Within r²SCAN+rVV10, MoCl5 adsorbed on a full inhibitor layer of acetylacetone (enol) (bound by Hacac + OH* → C5H7O2* + H2O; 2.8 per nm²) on wurtzite CoO(0001) with 5.7 bridging OH per nm² (a model of cobalt's native oxide) (1.40 nm² cell) (remark: a surface atom is drawn up, over an unknown barrier) is found to have a shortest Cl–Co distance between the molecule and the surface (Cl in the molecule, Co in the surface) of 2.35 Å, a shortest Mo–O distance between the molecule and the surface (Mo in the molecule, O in the surface) of 1.68 Å, a Δz of the precursor's Mo from the undisturbed layer's top heavy atom, positive above it of -0.2 Å and a net QTAIM (Bader) charge of the adsorbed species of -0.81 e.
Within r²SCAN+rVV10, MoCl5 adsorbed on a full inhibitor layer of acetylacetone (enol) (bound by Hacac → C5H7O2* + ½ H2; 2.7 per nm²), less one molecule per cell, on clean (0001) facet of Co (supercell area of 1.47 nm²) (remark: the inhibitors move aside, over an unknown barrier) is found to have a shortest Cl–Co distance between the molecule and the surface (Cl in the molecule, Co in the surface) of 2.35 Å, a shortest Mo–Co distance between the molecule and the surface (Mo in the molecule, Co in the surface) of 2.37 Å, a Δz of the precursor's Mo from the undisturbed layer's top heavy atom, positive above it of -1.0 Å and a net QTAIM (Bader) charge of the adsorbed species of -1.63 e.